First-principles data

At the PBEsol level, the (101) surface of CaCo2As2 (space group I4/mmm) (11.0 Å film) shows a density of states within about 0.2 eV of the Fermi level of 0.707 states/eV per atom, a spin polarisation near the Fermi level of 8.86 % and a largest spin moment on one atom of 0.222 μB.
At the PBE level, the (001) surface of rutile WO2 (space group P42/mnm) (5.3 Å film) shows a density of states within about 0.2 eV of the Fermi level of 0.172 states/eV per atom.
According to PBE, dhcp cobalt metal(0001) surface (6.0 Å film) has a density of states within about 0.2 eV of the Fermi level of 1.138 states/eV per atom, a spin polarisation near the Fermi level of -72.88 % and a largest spin moment on one atom of 1.710 μB.
According to r²SCAN, a film with its surfaces parallel to the (001) planes of nickel monosilicide (about 9 Å thick, with Ir for the outermost Ni) has a density of states within about 0.2 eV of the Fermi level of 0.393 states/eV per atom.
At the PBE level, the (110) surface of ScNbGa2 (space group P4/mmm) (10.2 Å film) shows a density of states within about 0.2 eV of the Fermi level of 0.723 states/eV per atom.
According to PBE+rVV10L, C54 titanium digermanide(010) surface (space group No. 70) (10.8 Å film) has a density of states within about 0.2 eV of the Fermi level of 0.530 states/eV per atom.
At the revPBE level, MoIr(10-10) surface (space group No. 166) (5.5 Å film) shows a density of states within about 0.2 eV of the Fermi level of 1.131 states/eV per atom.
At the PBE level, MgAg2(110) surface (space group No. 12) (8.9 Å film) (remark: doubtful) shows a density of states within about 0.2 eV of the Fermi level of 0.330 states/eV per atom.